Calculated properties

Calculations on CoNiB2 [Amm2] with DFT-LDA (remark: doubtful: the average over energy may be far from the value at the Fermi level itself, and can even change the other way) yield a DOS within ~0.4 eV of E_F of 0.474 states/eV per atom.

Calculations on a 2D sheet of PtAsF [P3m1] (2 monolayers) with rev-vdW-DF2 (remark: doubtful) yield a valence band maximum below the vacuum level of 4.5 eV.